Simulation summary

O₃ adsorbate on NH₂/NH-terminated β-Si₃N₄(0001) (6.0 NH₂ nm⁻², 6.0 NH nm⁻²), coverage 0.67 per nm², intact; r2SCAN+rVV10 (remark: the gap nearly closes, so it's sensitive to the cell and method; at best metastable, as a reacted form is lower in r2SCAN+rVV10); deformation energy of the surface 0.06 eV; deformation energy of the adsorbate 0.07 eV; interaction energy of the deformed adsorbate and surface -0.75 eV; nonlocal dispersion term of the adsorption energy -0.12 eV; zero-point energy change on adsorption 0.01 eV; highest harmonic wavenumber of the adsorbate 1109 cm-1
ligand redistribution SiCl₄(g) + Zn(C₂H₅)₂(g) → SiCl₃CH₂CH₃(g) + Zn(C₂H₅)Cl(g); ωB97M-V//ωB97X-D3(BJ); Eckart tunneling factor at the highest transition state (100 °C) 1; Eckart tunneling factor at the highest transition state (200 °C) 1; Eckart tunneling factor at the highest transition state (300 °C) 1; Eckart tunneling factor at the highest transition state (400 °C) 1
Ru impurity at the Σ5 (210)[001] symmetric tilt grain boundary in face-centered cubic Cu, substituting on the most compressed Cu site, one solute atom per 0.86 nm²; r2SCAN meta-GGA (remark: this method missed its lab check); segregation energy from a substitutional site in bulk Cu (negative if bound) 0.03 eV
layer of adsorbed PF₃ on Mo/Si-terminated tetragonal MoSi₂(110), 1.25 nm² cell; rev-vdW-DF2; work function (0.8 per nm²) 4.80 eV; mean Bader charge per adsorbate (0.8 per nm²) -0.25 e; work function (1.6 per nm²) 5.06 eV; mean Bader charge per adsorbate (1.6 per nm²) -0.23 e; work function (2.4 per nm²) 5.26 eV; mean Bader charge per adsorbate (2.4 per nm²) -0.21 e
H-terminated Ge(100)-(2×1) (one H per dimer atom), etch step (*Ge)2(*GeH)GeF + HF(g) + NH3(g) → (*Ge)2GeF2 + *GeH2 + NH3(g) (HF breaking the Ge-Ge dimer bond, with NH3 as the proton's relay), 1.28 nm² cell; rev-vdW-DF2//r2SCAN+rVV10 (remark: r2SCAN+rVV10 missed its lab check on barriers); activation barrier (from the adsorbed state) 0.66 eV; transition-state energy (relative to the separated reactants) -0.40 eV; reverse barrier (from the adsorbed products) 0.40 eV; overall barrier (largest rise from any state to a later one, desorption included) 0.66 eV
N at the coincidence interface of Mo(110) with N-terminated TiN(111), one solute atom per 0.98 nm², matched at 14:13 surface cells, rotated by 0.8°, TiN strained by 0.2% and -2.7%; RPBE (remark: the same calculation in r2SCAN missed its lab check; an idealized interface, with no sites tried inside the TiN; the fracture surfaces are metastable); Rice-Wang change in the work of separation per solute atom (negative if embrittling) (solute on the TiN fracture surface) 0.75 eV
cubic elemental silicon (Fd3̄m), C_i at the core of the undissociated screw dislocation, Burgers vector 1/2⟨110⟩, line along ⟨110⟩, core structure: glide set, reconstructed with a double period, one defect per 15.4 Å of line; HSE06 on r2SCAN geometries (remark: the same calculation in r2SCAN missed its lab check); binding energy to the dislocation (positive if they attract, charge 0) 2.26 eV
Ge-Si bond oxidation in an aqueous medium with HO₂⁻ as the oxidant (SiGe represented by a Ge(OH)₂F-SiH₃ cluster), 3 further explicit waters, etchant at 1 mol/L, multistep oxidation; LC-ωPBE-D3(BJ)/SMD//B3LYP-D4 (remark: this method missed its lab check; ωB97M-V's barriers for Ge and SiGe are far above those from measured etch rates); Gibbs energy barrier at 25 °C (largest rise from the reactants or any minimum reached first) 98.1 kJ/mol; log10 of the Eyring rate per bond in s⁻¹ (25 °C, 1 mol/L of etchant) -4.4